Simulation summary

DFT-LDA gives MgZn3S2Te2 [#160] an E_f of -0.66 eV per atom.
DFT (r2SCAN) predicts that Ga2GeTe [I-42d] (+3% biaxial strain in the (001) plane, other dimensions held) has a strain energy E_s of 16.84 meV per atom and an average in-plane stress (tensile positive) of 3.162 GPa.
N12 predicts that Cu2CdSnSeTe3 [#8] has an E_f of -0.22 eV per atom.
DFT (r2SCAN) gives VMo4 [#166] a bulk resistivity × MFP, c direction of 7.609 10⁻¹⁶ Ω m².
hybrid DFT (HSE06) predicts that LaGeS [#129] has an E_f of -1.50 eV per atom.
DFT (r2SCAN) gives HgZn2S3 [#186] a softest optical mode frequency at q = 0 (negative if unstable) of 21.56 cm⁻¹, an isotropic average of the lattice thermal conductivity tensor at 300 K of 2.601 W/m-K, a κ_L (⊥ c, 300 K) of 3.216 W/m-K and a κ_l,avg (300 K, no isotope scattering) of 2.673 W/m-K.
DFT (r2SCAN) gives CaLa2VO6 [#148] a magnetization M of 0.10 Bohr magnetons per atom.
PET-MAD-S 1.6 (machine-learned potential) gives BaYZn [P4/mmm] a Voigt–Reuss–Hill shear modulus of 18.36 GPa, an aggregate Young's modulus Y (VRH) of 45.64 GPa, an elastic tensor component C11 of 51.00 GPa, an elastic tensor component C12 of 17.22 GPa, an elastic tensor component C13 of 18.59 GPa and an elastic tensor component C33 of 56.30 GPa.
mTASK gives MgCd3Se2Te2 [#35] a m_e* of 0.19 m_e.
DFT (r2SCAN) gives Cd2HgMgS4 [#25] (remark: without LO-TO splitting) a highest optical phonon frequency at Γ of 342 cm⁻¹.
MACE-MPA-0 (machine-learned potential) predicts that Ni2HfGe2 [#139] has a cell volume per atom of 14.7 A^3/atom.
BEEF-vdW gives Ge3Si2C [I-4m2] a bulk modulus K of 86 GPa.